First-principles data

According to r2SCAN, ZnPb4S3Se2 in I4/mmm (remark: doubtful) has a directionally averaged hole effective mass (harmonic mean) of 0.404 m_0.

At the optB88-vdW level, Ta3Co2Mo4 in P-3m1 shows a net spin moment of 0.4 μB per atom.

According to MACE-MPA-0 (machine-learned potential), Ta2TiCo9 in R3m has an elastic tensor component C44 of 77.92 GPa, a polycrystalline Poisson's ratio ν (Hill average) of 0.313, a longitudinal wave speed cL in a polycrystal of 5.668 km s⁻¹, a polycrystalline shear wave velocity of 2.957 km s⁻¹ and a Debye temperature derived from elastic moduli of 429.4 K.

According to mBJ, Sr2CaMgCl8 in Cmmm (+1% (100) biaxial strain) has a computed smallest direct gap of 6.591 eV.